Computed values

β-gallia (C2/m, no. 12), Sn–O complex (Sn_Ga–O_i), net charge -1, O and Ga sites with O–Ga bond lengths of 1.84–1.94 Å (×3) and 1.94–2.07 Å (×6) respectively | r2SCAN | Bader charge of one O atom 1.2 Å from the defect center: -1.29 e | Bader charge of one O atom 1.3 Å from the defect center: -1.31 e | Bader charge of one Ga atom 1.9 Å from the defect center: 1.95 e | Bader charge of one Ga atom 2.5 Å from the defect center: 1.97 e | Bader charge of one O atom 2.6 Å from the defect center: -1.32 e | mean Bader charge per atom for 3 O atoms lying 2.7 Å from the defect center: -1.30 e
loss of chlorine to the surface, cyclo[CH(SiCl)CHCHCHCH]* → cyclo[CH(Si)CHCHCHCH]* + Cl*, on Ni-terminated δ-Ni2Si(100) (axes b < a < c) | r²SCAN+rVV10//rev-vdW-DF2 (remark: the same calculation in rev-vdW-DF2 missed its lab check; no saddle, as the path falls straight to the products) | proposed-path barrier height above the adsorbed initial state: 0.00 eV
non-crystalline InGaZnO4 formed by cooling at 3 kelvin per picosecond, Ga atom (bonded to 4 O; to 5 O without the defect; 3.45 Å from the defect) at interstitial H (charge -1; as H on metal; nearest metals In at 1.8 Å, Ga at 2.1 Å, Ga at 2.6 Å, Ga at 2.8 Å and Ga at 2.8 Å) | r2SCAN (remark: such values missed their lab check; a learned potential made the glass; usually not the lowest form at this charge; includes a lasting rearrangement of the glass) | ⁷¹Ga C_Q: -19.8 MHz | ηQ: 0.59
amorphous 3:1:2 indium-gallium-zinc oxide, Zn atom (bonded to 5 O; 3.42 Å from the defect) at an O vacancy holding one H (charge -1; as H on metal; the missing O was bonded to 2 In and 1 Ga; nearest metals In at 2.0 Å, In at 2.3 Å, Ga at 2.4 Å, Ga at 3.0 Å and Zn at 3.5 Å) | r2SCAN (remark: such values missed their lab check; a learned potential made the glass; metals trap two of the electrons, and in HSE06 such forms are almost never as stable as charge +1) | C_Q(⁶⁷Zn): 27.8 MHz | ηQ: 0.64
gaseous RuH2(PF3)3, name: dihydridotris(trifluorophosphine)ruthenium | ωB97M-V//ωB97X-D3(BJ) | Ru 4d AO contribution to the excess-electron MO (optimized anion): 41 % | P 3p AO contribution to the excess-electron MO (optimized anion): 19 % | P 3s AO contribution to the excess-electron MO (optimized anion): 14 % | F 2p AO contribution to the excess-electron MO (optimized anion): 6 % | Ru 5s AO contribution to the excess-electron MO (optimized anion): 6 % | H 1s AO contribution to the excess-electron MO (optimized anion): 5 %
gallium aluminum nitride (GaAl7N8) (Cm, no. 8), Si at an interstitial site (Si_i), ordered alloy | HSE06 (remark: a lower state may be missing; the host's gap may be too narrow; this method missed its lab check) | (+2/+4) defect level above the top of the valence band: 2.21 eV | (+2/+4) defect level below the bottom of the conduction band: 3.02 eV | (0/+2) defect level above the top of the valence band: 3.42 eV | (0/+2) defect level below the bottom of the conduction band: 1.81 eV | (-1/0) defect level above the top of the valence band: 4.18 eV | (-1/0) defect level below the bottom of the conduction band: 1.04 eV
OH-terminated amorphous HfO2 (6.7 OH nm⁻²), reaction O-H* + Hf(MeCp)2Me2 → O-Hf(MeCp)Me2* + MeCpH (Hf(MeCp)2Me2 = dimethylbis(methylcyclopentadienyl)hafnium) at a full inhibitor layer of bis(dimethylamino)dimethylsilane (bound by SiMe2(NMe2)2 + H* → SiC4H12N* + C2H7N; 1.7 per nm²), in-plane cell area 1.19 nm², pressure of the gas 10 Pa | transition-state theory on rev-vdW-DF2//r²SCAN+rVV10 (remark: not checked against measurements; a higher saddle may lie on the way; a surface atom is drawn up, over an unknown barrier; an unconfirmed saddle; crowded by its periodic images; one patch of a glass that a learned potential made; with estimated vibrations) | log10 k_fwd (k_fwd in s⁻¹, adsorbed reactant) at 250 °C: -18.6
Mg-W co-doped wurtzite AlN with 37.5% Mg and 12.5% W on the cation sites, σ = 0, single SQS configuration, Al24Mg18W6N48 | r²SCAN+rVV10 | crystal volume per cation-sublattice site: 23.11 Å³ | axial ratio c/a: 1.527 | average internal parameter u: 0.4002
the bcc Mo(110) / bcc W(110) junction, listed from the bottom up, strained by up to 0.3%, close-packed rows parallel | PBEsol + Landauer transport (remark: the same calculation in r2SCAN missed its lab check; an idealized interface) | area-specific resistance: 0.257 fΩ m² | R̄ (incident from bottom Mo): 31.8 % | ⟨R⟩ for electrons impinging from the top W lead: 9.86 % | Landauer conductance per unit area: 0.8110 ×10¹⁵ S/m²
amorphous 3:1:1 indium-gallium-zinc oxide, H atom (neighbours Zn at 1.72 Å (which has 4 O), In at 1.89 Å (4 O); nearest O at 2.49 and 2.52 Å) at interstitial H (charge 0; as H on metal; nearest metals Zn at 1.7 Å, In at 1.9 Å, In at 3.4 Å, In at 3.5 Å and Zn at 3.6 Å) | r2SCAN (remark: a learned potential made the glass; the structure isn't a minimum in HSE06; this form is never the stable one in HSE06) | isotropic part of the ¹H hyperfine tensor: 376 MHz | principal value of A(¹H) with the smallest magnitude: 374 MHz | middle eigenvalue of the ¹H hyperfine matrix (ordered by magnitude): 375 MHz | principal value of A(¹H) with the largest magnitude: 380 MHz
diamond cubic elemental silicon (Fd-3m, no. 227), B-vacancy complex (B_Si–Vac_Si), charge state 0, Cs symmetry | HSE06 at r²SCAN's lattice | mean B–Si distance over 3 neighbors of the defect B atom in a 64-site cell with one k-point: 2.041 angstrom
RuCp2 adsorbed on W(110), with half a layer of O in threefold hollows (2×1), coverage 0.88 per nm², intact | r²SCAN+rVV10 | closest-contact distance between adsorbate C and surface W atoms not bonded to each other: 3.29 angstrom | largest change in C-C bond length on adsorption: 0.010 angstrom